{"compound": "Cl at the Σ5 (310)[001] symmetric tilt grain boundary in bcc W", "system": "one solute atom per 0.79 nm²", "method": "DFT (r2SCAN)", "remark": "not checked against measurements", "solute energy at the fracture surface, left in place after cleavage, relative to substitutional solution in bulk W (negative = segregates) [eV]": -7.52}